Crystal	Case	Functional	Remark	d_TS(C–H) of the bond cleaved in the reaction [Å]	Lower bound for the imaginary normal-mode frequency of the first-order saddle point [1/cm]
clean copper (111) surface	reaction Mn(iPr-amd)2 → C16H33MnN4* + H* (by C-H scission; Mn(iPr-amd)2 = bis(N,N'-diisopropylacetamidinato)manganese), 1.48 nm² cell	r²SCAN+rVV10	crowded by its periodic images	1.68	789